Calculated properties

Task: estimate the LAK ΔSCF on r2SCAN geometries result for a Ga atom (neighbours O at 1.89, 1.96, 1.98 and 2.08 Å; H at 1.63 Å; nearest metal Ga at 2.96 Å; 1.63 Å from the defect) at an O vacancy with one H 3.9 Å away (charge -1; as H on metal; the missing O was bonded to 1 Ga and 3 Zn; the metals nearest to the vacant site are Zn at 1.5 Å, Zn at 1.6 Å, Zn at 1.8 Å, Zn at 2.0 Å and Zn at 3.3 Å) in amorphous Ga-Zn oxide (Ga:Zn = 1:2) (remark: not checked against measurements; a learned potential made the glass; metals trap two of the electrons, and in HSE06 such forms are almost never as stable as charge +1; without the cell's charged background, about 0.2 eV higher per unit of positive charge).
Answer: XPS chemical shift ΔEb of the Ga 2p level relative to its mean in the defect-free film 0.05 eV